Simulation summary

Formula	System	Functional	Shortest C-Mo contact [Å]	Q_Bader of solute C [e]	Voronoi atomic volume at the carbon solute [Å^3]
bicrystal of bcc Mo with interstitial C at the asymmetric Σ33 33.6° boundary (2̄ 1̄3 5)∥(3̄ 3̄ 2)	site ranked 40 of 76 by stability with a machine-learned interatomic potential (1 = most stable), 0.72 solute atoms/nm²	r2SCAN	2.04	-1.50	10.2